Calculations on GaIn4As2Sb3 (Cm) (+1.5% (100) biaxial strain, out-of-plane dimension fixed) with PBEsol yield an E_strained − E_unstrained of 4.759 meV per atom and a mean in-plane normal stress in the tension-positive convention of 1.628 GPa. Calculations on Pd2GeSi (Pmc21) with PBEsol yield an average volume per atom of 15.2 A^3/atom. With HSE06, we obtain for an atomically thin sheet of WSSe a computed direct gap E_g,dir of 2.401 eV. Calculations on SnZnTi4N2 (P-6m2) (+1% (0001) biaxial strain, out-of-plane dimension fixed) with optB86b-vdW yield a density of states within about 0.2 eV of the Fermi energy of 0.614 states/eV per atom, an E_strained − E_unstrained of 2.607 meV per atom and a mean in-plane normal stress in the tension-positive convention of 3.207 GPa.